At the HSE12 level, the point defect Ga_C in cubic CuBC₄N₄ (P4̄3m, cubic) (substituted fraction x = 1/16) (remark: doubtful) shows a computed widest gap near the Fermi level of 2.880 eV. At the HSE12 level, the orthorhombic BeZn₂Te₃ (100) surface (Imm2, orthorhombic) (8.4 Å thick) shows an ionization energy of 5.93 eV. At the HSE level, monoclinic Nb₂Ti₃C₅ (C2/m, monoclinic) shows a density of states within about 0.2 eV of the Fermi level of 0.219 states/eV per atom. At the r2SCAN+SOC level, the point defect Cu_Zn (site 1 of 4) in trigonal Ta₃MoZn₈ (P3m1, trigonal) (substituted fraction x = 1/24) shows a density of states within about 0.4 eV of the Fermi level of 0.384 states/eV per atom.